Calculated properties

TaMo (Cmmm) by DFT-LDA => mean density of states in a window of roughly ±0.2 eV centred on E_F 0.698 states/eV per atom, avg. Fermi velocity v_F 6.736 10⁵ m/s
Sr2AsH (P4/mmm, #123), -3% (001) biaxial strain, out-of-plane dimension fixed by DFT (PBE) (remark: doubtful) => mean density of states in a window of roughly ±0.2 eV centred on E_F 0.034 states/eV per atom
α-TiPd by optB88-vdW => mean density of states in a window of roughly ±0.2 eV centred on E_F 1.176 states/eV per atom, avg. Fermi velocity v_F 2.924 10⁵ m/s, E − E(CsCl-type) -78.41 meV per atom
TiCoNiAl (P4mm) by vdW-DF-cx => mean density of states in a window of roughly ±0.2 eV centred on E_F 0.959 states/eV per atom, avg. Fermi velocity v_F 2.590 10⁵ m/s, highest spin moment of any atom 0.000 μ_B